1. rhombohedral vanadium diselenide (VSe₂) [R3m], pressure: 1 GPa: r2SCAN+D3(BJ) frequency of the lowest Γ-point optical mode (negative values denote imaginary frequencies) 132.1 cm⁻¹
2. tetragonal silver gallium diselenide (AgGaSe₂) [P4₂/m], at the lattice parameters of AuGaSe₂: HSE06 hybrid DFT calculated E_g 3.19 eV [lab value: unstrained AgGaSe2 (chalcopyrite, I-42d): band gap = 1.8 eV (298 K, direct)]
3. rhombohedral mercury magnesium selenide (Hg₃Mg₂Se₅) [R3m]: HSE06 hybrid DFT calculated E_g 0.61 eV
4. cubic Zr-Cu-Ga compound ZrCu₂Ga [Fm3̄m]: DFT-LDA E_form -0.34 eV per atom
5. hexagonal rubidium beryllium antimonide (RbBeSb) [P6̄m2]: PET-OMAD-S (machine-learned potential) E_form -0.20 eV per atom
6. tetragonal Nb-Al-Mn compound NbAl₂Mn₃ [P4/mmm]: GGA-PBEsol c13 132.7 GPa, c33 245.8 GPa, c44 89.72 GPa, maximum local spin moment 2.082 μ_B, Hill-averaged Poisson ratio 0.298, longitudinal wave speed c_L in a polycrystal 6.607 km s⁻¹
7. cubic nickel aluminum phosphide (NiAlP) [F4̄3m]: r2SCAN+rVV10 atomic volume 13.3 Å³/atom
8. trigonal rubidium lithium tin chloride (RbLiSnCl₆) [P312], (0001)-plane biaxial strain: -1.6%: DD-r2SCANH calculated minimum vertical band gap 6.743 eV
9. trigonal magnesium cadmium zinc sulfide (Mg₂CdZn₃S₆) [P3m1]: DD-RSH-CAM calculated E_g 2.14 eV
10. alpha-titanium [P6₃/mmc]: r2SCAN meta-GGA c-axis resistivity scaling figure of merit (ρ_0λ) 10.44 10⁻¹⁶ Ω m²
11. trigonal silver chromium oxide (Ag₂CrO₂) [P3̄m1]: GGA-PBEsol E_form -1.10 eV per atom
12. monoclinic Pb-Sn compound Pb₇Sn₃ [C2/m], biaxially strained by +2% in the (001) plane, cell otherwise fixed: GGA-PBEsol (remark: without LO-TO splitting) highest Γ-point phonon frequency 77 cm⁻¹
13. La2AlGaO6 [R-3]: PET-OMat-S (machine-learned potential) frequency of the lowest Γ-point optical mode (negative values denote imaginary frequencies) 72.04 cm⁻¹
14. tetragonal Cd-Zr-Zn compound Cd₂Zr₂Zn [I4/mmm]: r2SCAN meta-GGA atomic volume 20.0 Å³/atom
15. orthorhombic magnesium cadmium selenide (MgCd₂Se₃) [Cmc2₁], (001)-plane biaxial strain: -1%: GGA-PBEsol ΔE vs. the undeformed cell 1.372 meV per atom, average in-plane stress (tensile positive) -0.806 GPa
16. tetragonal Nb-V-W compound NbVW [P4/nmm]: GGA-PBEsol ρ_calc 11.83 g/cm^3, mean nearest-neighbour distance 2.682 angstrom, a 3.132 angstrom, cell parameter along the c axis 9.379 angstrom, mean bond length between the Nb site and its 14 nearest neighbours 2.942 angstrom